Computed values

formula & theory & remark & static relative permittivity \\
\hline
aluminum strontium silicon oxide glass (Sr/(Al+Sr+Si) = 0.27, Si/(Al+Sr+Si) = 0.09) & DFT (r2SCAN) & a learned potential made the glass & 8.88 \\
Se-Te-Ge-As glass (26 at.% Te, 15 at.% Ge and 9 at.% As, balance Se) & DFT (r2SCAN) & a learned potential made the glass & 13.7 \\
silicon aluminum oxide glass (Si$_{0.85}$Al$_{0.15}$O$_{1.925}$) & DFT (r2SCAN) & a learned potential made the glass & 4.20 \\
zirconium lanthanum oxide glass (La/(Zr+La) = 0.32) & DFT (r2SCAN) & a learned potential made the glass & 24.1 \\
hafnium niobium oxide glass (Hf$_{0.79}$Nb$_{0.21}$O$_{2.105}$) & DFT (r2SCAN) & a learned potential made the glass & 19.3 \\
amorphous Mg29Zn29Ga23Hf19 oxide & DFT (r2SCAN) & a learned potential made the glass & 13.3 \\
HfSrON glass (27.9 at.% Hf, 10.9 at.% Sr, 50.2 at.% O and 11 at.% N) & DFT (r2SCAN) & a learned potential made the glass & 18.7 \\
amorphous Ga30As14Ge8Se48 & DFT (r2SCAN) & a learned potential made the glass & 13.1 \\
indium magnesium tin oxide glass (Mg/(In+Mg+Sn) = 0.17, Sn/(In+Mg+Sn) = 0.1) & DFT (r2SCAN) & a learned potential made the glass & 14.1 \\
amorphous Sn39Zn25Al24Zr12 oxide & DFT (r2SCAN) & a learned potential made the glass & 14.0 \\
hafnium yttrium aluminum oxide glass (Y/(Hf+Y+Al) = 0.3, Al/(Hf+Y+Al) = 0.25) & DFT (r2SCAN) & a learned potential made the glass & 18.3 \\
amorphous Al58Si28Ca14 oxide & DFT (r2SCAN) & a learned potential made the glass & 7.51 \\